First-principles data

amorphous form of InGaZnO₄, O atom (of a hydroxyl; neighbours Zn at 2.00 Å (which has 4 O), Zn at 2.03 Å (4 O), Zn at 2.04 Å (4 O); H at 0.978 Å; 0.98 Å from the defect) at interstitial H (charge +1; as a hydroxyl; nearest metals Zn at 2.3 Å, Zn at 2.6 Å, Zn at 2.6 Å, Zn at 2.7 Å and Ga at 2.8 Å)
functional: DFT (r2SCAN)
remark: such values missed their lab check; a learned potential made the glass
¹⁷O C_Q: -4.98 MHz
quadrupolar asymmetry parameter ηQ: 0.33